DFT results

Q: What does r2SCAN+rVV10 give for Pt on Mo's site in 3R-MoS2 in R3m?
A: The closest platinum–sulfur distance, charge state +1 is 2.31 Å, the Δr(Pt) from the lattice site, q = +1 is 0.55 Å, the closest platinum–sulfur distance, charge state -1 is 2.31 Å, the Δr(Pt) from the lattice site, q = -1 is 0.65 Å, the closest platinum–sulfur distance, charge state -2 is 2.31 Å and the Δr(Pt) from the lattice site, q = -2 is 0.67 Å.